| Formula | System | Method | Remark | Result |
|---|---|---|---|---|
| F_i in low-density a-InGaZnO4 (ρ = 4.75 g/cm³) | at a site where it rests at charge -1 as a fluoride ion, with F bonded to Zn at 1.94 Å, Zn at 2.05 Å, Fermi level at the conduction band minimum, against ½F2 | HSE06 | a learned potential made the glass; not checked against measurements; one site in one model | E_form, charge state -1 -3.12 eV |
| PH adsorbed on Ir(111) | - | RPBE//rev-vdW-DF2 | the same calculation in rev-vdW-DF2 missed its lab check | reaction energy of formation from gaseous PH3 and gaseous H2 -1.76 eV |
| CH3C(O)2CHC(CH3)O/Mo(321) | - | rev-vdW-DF2 | this method missed its lab check; some starts fell apart, so it may be short-lived | formation energy E_f with respect to gaseous CH4, H2O and H2 1.38 eV |
| water interstitial (H2O or 2 OH) in amorphous In-Ga-Zn oxide of atomic ratio In:Ga:Zn = 1:1:2 | at a site beside a void where it rests at charge 0 as two hydroxyls, with O bonded to Ga at 1.86 Å, In at 2.21 Å, and O bonded to Zn at 1.96 Å, Zn at 2.11 Å, In at 2.22 Å, Fermi level at the conduction band minimum, against water vapour | r²SCAN | a learned potential made the glass; not checked against measurements, and a related check on crystals missed; without dispersion; one site in one model | E_form, charge state 0 -1.18 eV |
| interstitial H near the interface between nitrided SiO2 and the polar faces of 4H-SiC | 1.5 Å into the amorphous SiO2 from interface 1, the Si face, (0001), of 4H-SiC against nitrided SiO2, bonded to 1 C at charge +2, bonded to 1 C at charge -1, Fermi level at the VBM of 4H-SiC, against H2 molecules | HISS | one site in one model; includes a wider rearrangement of the stack; not checked against measurements | E_form(q = +2) -2.85 eV; E_form(q = 0) -1.05 eV; E_form(q = -1) 2.22 eV |
| CHNH adsorbed on Rh(111) | - | RPBE//rev-vdW-DF2 | the same calculation in rev-vdW-DF2 missed its lab check | formation energy E_f with respect to gaseous CH4, NH3 and H2 1.86 eV |
| CH2CHCHC on the N/Ti-terminated (100) surface of TiN | - | rev-vdW-DF2 | this method missed its lab check | reaction energy of formation from gaseous CH4 and gaseous H2 5.38 eV |
| adsorbed CHCHCHCC on the Si-terminated (011) facet of PtSi (axes chosen so that b < a < c) | - | RPBE//rev-vdW-DF2 | the same calculation in rev-vdW-DF2 missed its lab check; the surface itself rearranges | reaction energy of formation from gaseous CH4 and gaseous H2 8.08 eV |
| MoNCl4 adsorbed on the Mo/N-terminated (001) surface of β-Mo2N | - | optB88-vdW//rev-vdW-DF2 | the same calculation in rev-vdW-DF2 missed its lab check; some starts fell apart, so it may be short-lived | E_f (vs. Mo(s), HCl(g), NH3(g), H2(g)) -6.34 eV |
| fluorine substituting for oxygen in amorphous indium gallium zinc oxide (In:Ga:Zn = 3:1:1) | at an O site originally bonded to In at 2.12 Å, In at 2.24 Å, In at 2.34 Å, In at 2.37 Å, Fermi level at the conduction band minimum, against ½F2 and ½O2 | HSE06 | a learned potential made the glass; not checked against measurements; one site in one model; a lower form of another sort isn't counted | E_form, charge state +1 -1.34 eV |
| AlH2 on the Al/Co-terminated (110) surface of CoAl | - | RPBE//rev-vdW-DF2 | the same calculation in rev-vdW-DF2 missed its lab check | E_form (ref. Al(s), H2(g)) -1.37 eV |
| nitrogen substituting for oxygen in amorphous indium gallium zinc oxide (In:Ga:Zn = 3:1:2) | at an O site originally bonded to In at 2.03 Å, In at 2.05 Å, In at 2.08 Å, Fermi level at the conduction band minimum, against ½N2 and ½O2 | HISS | a learned potential made the glass; not checked against measurements, and a related check on crystals missed; one site in one model | E_form, charge state +1 7.01 eV; E_form, charge state -1 4.41 eV |
| Ni(CH2CHCH) adsorbed on (110)-oriented, Al/Ni-terminated NiAl after predeposition of 12.8 Al atoms per nm² | 0.94 nm² cell | r2SCAN+rVV10//rev-vdW-DF2 | the same calculation in rev-vdW-DF2 missed its lab check on clean surfaces | formation energy w.r.t. Ni(s) + CH4(g) + H2(g) 2.66 eV; weakening of adsorption relative to the clean surface (positive if weaker) -1.55 eV |
| Ru(CH2C(CH)CH2)(CO)3 adsorbed on Ru(10-11) | - | RPBE//rev-vdW-DF2 | the same calculation in rev-vdW-DF2 missed its lab check | E_f (vs. Ru(s), CH4(g), H2O(g), H2(g)) 8.95 eV |
| F interstitial in amorphous In-Ga-O (In:Ga = 1:1) | mean over 3 sites with 2 Ga around the defect's anion, Fermi level at the conduction band minimum, against ½F2 | HSE06 | a learned potential made the glass; not checked against measurements | E_form, charge state -1 -2.90 eV |
| ruthenium adatom on the aluminum-terminated RuAl(100) surface | - | r2SCAN+rVV10//rev-vdW-DF2 | the same calculation in rev-vdW-DF2 missed its lab check | formation energy with solid elemental Ru as reference 1.83 eV |
| self-trapped holes (a peroxide at charge +2) in amorphous In-Ga-Zn oxide (In:Ga:Zn = 1:3:6) | on atoms within a few Å of an O site at the top of the valence band, originally bonded to Zn at 1.83 Å, Zn at 1.84 Å, Zn at 1.89 Å, Fermi level at the conduction band minimum, against the perfect film | HSE06 (relaxed in HSE06) | a learned potential made the glass; not checked against measurements, and a related check on crystals missed; one site in one model | E_form, charge state +2 4.53 eV |
| interstitial O in amorphous In-Ga-Zn oxide (In:Ga:Zn = 3:2:1) | at a site where it rests at charge 0 as a peroxide ion, with O bonded to In at 2.11 Å, In at 2.34 Å, In at 2.56 Å, and O bonded to In at 2.17 Å, In at 2.26 Å, In at 2.31 Å, Fermi level at the conduction band minimum, against ½O2 | DD-PBE0 | a learned potential made the glass; not checked against measurements, and a related check on crystals missed; one site in one model | E_form, charge state 0 1.10 eV |
| substitutional nitrogen impurity (N_O) in an amorphous oxide of Ga and Zn in the atomic ratio 1:2 | at an O site originally bonded to Zn at 1.90 Å, Zn at 1.92 Å, Zn at 1.95 Å, Zn at 2.04 Å, Fermi level at the conduction band minimum, against ½N2 and ½O2 | DD-PBE0 | a learned potential made the glass; not checked against measurements, and a related check on crystals missed; a single hole may be bound too weakly; one site in one model | E_form, charge state 0 4.86 eV |
| a-In-Ga-Zn-O (In:Ga:Zn = 10:1:1) containing an O_i defect | at a site where it rests at charge 0 as a peroxide ion, with O bonded to In at 2.28 Å, In at 2.28 Å, and O bonded to Ga at 1.92 Å, In at 2.23 Å, In at 2.60 Å, Fermi level at the conduction band minimum, against ½O2 | HSE06 (relaxed in HSE06) | a learned potential made the glass; not checked against measurements, and a related check on crystals missed; one site in one model | E_form, charge state 0 0.99 eV |
| interstitial H near the interface of amorphous ZrO2 on amorphous Al2O3 | 2.2 Å into the amorphous Al2O3 from interface 1, bonded to 1 O at charge +1, bonded to 1 Al at charge -1, Fermi level at the VBM of amorphous ZrO2, against H2 molecules | r²SCAN | one site in one model; the H stays a proton, with its electrons on the stack's own atoms; not checked against measurements | E_form(q = 0) 1.02 eV |
| NHN/Pt(111) | - | r2SCAN+rVV10//rev-vdW-DF2 | the same calculation in rev-vdW-DF2 missed its lab check | reaction energy of formation from gaseous NH3 and gaseous H2 1.98 eV |
| CH3CCHC(CH2)O on the Ni/Si-terminated (111) surface of NiSi | - | r2SCAN+rVV10//rev-vdW-DF2 | the same calculation in rev-vdW-DF2 missed its lab check | formation energy E_f with respect to gaseous CH4, H2O and H2 4.46 eV |
| cyclo[CCH2CH2CHCHCHCH2CH]* on Al/Ir-terminated IrAl(110) | - | r2SCAN+rVV10//rev-vdW-DF2 | the same calculation in rev-vdW-DF2 missed its lab check | reaction energy of formation from gaseous CH4 and gaseous H2 8.02 eV |
| Ta(CH3NCH2)(N(CH3)2)4 adsorbed on Si-terminated TaSi2(10-12) | - | r2SCAN+rVV10//rev-vdW-DF2 | the same calculation in rev-vdW-DF2 missed its lab check | E_f (vs. Ta(s), CH4(g), NH3(g), H2(g)) 8.31 eV |
| Al(C2H5) adsorbate on γ-phase TiAl(110) with Al termination | - | optB88-vdW//rev-vdW-DF2 | the same calculation in rev-vdW-DF2 missed its lab check | formation energy w.r.t. Al(s) + CH4(g) + H2(g) 0.36 eV |
| one Cl atom replacing one O atom in a-In2O3 | at an O site originally bonded to In at 2.09 Å, In at 2.14 Å, In at 2.17 Å, Fermi level at the conduction band minimum, against ½Cl2 and ½O2 | HSE06 | a learned potential made the glass; not checked against measurements; one site in one model | E_form, charge state +1 0.45 eV |
| nitrogen substituting for oxygen in amorphous indium gallium zinc oxide (In:Ga:Zn = 1:3:2) | at an O site originally bonded to Ga at 1.86 Å, Ga at 1.89 Å, In at 2.19 Å, Fermi level at the conduction band minimum, against ½N2 and ½O2 | HISS | a learned potential made the glass; not checked against measurements, and a related check on crystals missed; a single hole may be bound too weakly; one site in one model | E_form, charge state 0 5.29 eV |
| CH2CC/Cu(111) | - | r2SCAN+rVV10//rev-vdW-DF2 | the same calculation in rev-vdW-DF2 missed its lab check | reaction energy of formation from gaseous CH4 and gaseous H2 5.15 eV |
| missing As atom near the interface of Al2O3 on In0.5Ga0.5As(001) terminated by cations | 7.9 Å into the In0.5Ga0.5As from interface 2, the lower cation-terminated (001) face of In0.5Ga0.5As against Al2O3, at a site bonded to 2 Ga + 2 In, Fermi level at the VBM of In0.5Ga0.5As, against grey As | HISS | one site in one model; includes a wider rearrangement of the stack; not checked against measurements | E_form(q = -2) 5.69 eV |
| SiO2/Si(110) interface with a nearby oxygen vacancy | 3.4 Å into the amorphous SiO2 from interface 2, at a site bonded to 2 Si, Fermi level at the VBM of Si, against O2 molecules | HSE06 | one site in one model; not checked against measurements | E_form(q = +2) 5.51 eV; E_form(q = 0) 5.12 eV |
| molecular N2 at an interstitial site in a-In-Zn-O (In:Zn atomic ratio 2:1) | at a site beside a void where it rests at charge 0 as an N2 molecule, with N bonded to no metal, and N bonded to no metal, Fermi level at the conduction band minimum, against N2 gas | HSE06 | a learned potential made the glass; not checked against measurements; without dispersion; one site in one model | E_form, charge state 0 0.77 eV |